Computed values

With r2SCAN, we obtain for a (001)-oriented film of Ba4InO (slab thickness of about 9 Å, surface indexed in the ordered cell) a mean density of states in a window of roughly ±0.2 eV centred on E_F of 1.053 states/eV per atom.
Calculations on As2La4PSb (Cmmm) with LDA (remark: doubtful: it includes the strain energy of another functional's geometry) yield an enthalpy of mixing ΔH_mix from the Cmmm end members La4PAs3 and La4PSb3 of 6.556 meV per atom.
Calculations on RuV7 (I4/mmm) with PBEsol (remark: without LO-TO splitting) yield a highest-frequency Γ mode without LO–TO splitting of 307 cm⁻¹.
With PET-OMat-S (machine-learned potential), we obtain for a neutral Ca-on-Cu antisite (4-fold site) in Ca2Cu3Ge4Zn (P-4m2) (pure-element reservoirs, 30-atom supercell) an E_form of 0.74 eV.